crystal & space group & case & functional & remark & result \\
\hline
Al₂InNAs₂ & P3m1 & (11-20)-oriented surface, thickness t = 5.8 Å & r2SCAN+rVV10 & - & ionization potential 5.36 eV \\
Cs2Sb & Pnma & - & r2SCAN+D3(BJ)-ATM & - & formation energy -0.60 eV/atom \\
Na₂KP & Pmmn & (100)-oriented surface, thickness t = 9.8 Å & PBEsol & - & electron affinity 2.86 eV \\
VWPd4 & P4/mmm & (110) surface, 5.8 Å film & r2SCAN & - & mean distance to the nearest neighbour 2.603 Å; distance between the film's outermost nuclei 4.060 Å; shortest distance between two atoms 2.521 Å \\
tetradymite-type Sb₂SeTe₂ & R-3m & chlorine on the tellurium site (ClTe), 1 out of 14 & optB86b-vdW & doubtful: it includes the strain energy of another functional's geometry & substitution energy -0.53 eV \\
Pt₉Fe₂V & P4/mmm & neutral vanadium vacancy (Vac(V)), 48-atom supercell & SOGGA11 & - & density of states within about 0.4 eV of the Fermi level 1.136 states/eV per atom; spin polarisation near the Fermi level -22.94 %; net spin moment of the cell 35.86 μB; largest spin moment on one atom 3.307 μB \\
Y₃Ca₂S₆ & C2/m & neutral calcium-on-yttrium antisite defect (CaY) (site 1 of 2), 33-atom supercell & r2SCAN & - & density of states within about 0.4 eV of the Fermi level 0.194 states/eV per atom \\
Pd₂S₃ & Pmmn & two-dimensional crystal, thickness 1 layer & rVV10 & - & computed smallest direct gap 0.701 eV \\
V₂Te₃ & - & bismuth on the tellurium site (Bi(Te)) (site 1 of 3) in a sheet, x_Bi = 5.56% & BEEF-vdW & doubtful & work function 4.73 eV \\
PtRu₆ & C2/m & - & HSE06 & - & computed band gap 0.00 eV \\
BaYAgSSe2 & Cmcm & neutral Y-on-Ba antisite, 36-atom cell & r2SCAN & - & mean outward shift of the defect site's first shell of neighbours -0.172 Å; largest shift of a host atom 0.229 Å \\
Ti3FePd12 & P-6m2 & - & PBEsol & doubtful: the average over energy may be far from the value at the Fermi level itself, and can even change the other way & density of states within about 0.4 eV of the Fermi level 0.577 states/eV per atom; spin polarisation near the Fermi level -16.47 % \\
TiTaMoRh & F-43m & (110) surface, 8.8 Å film & MGGAC & - & work function 4.70 eV \\
ordered In₀.₂₅Al₀.₇₅As₀.₂₅Sb₀.₇₅ & P1 & sulfur on the arsenic site (SAs), 1 out of 4 & HSE06 & - & computed widest gap near the Fermi level 0.680 eV; computed gap between filled and empty levels 0.000 eV \\
V₃PN & Cmcm & (110)-oriented surface, thickness t = 8.8 Å & HISS & doubtful: it includes the strain energy of another functional's geometry & surface energy 2.31 J/m2 \\
CoCeGe₃ & I4mm & (100)-oriented surface, thickness t = 8.5 Å & PBEsol & - & surface energy 1.23 J/m2 \\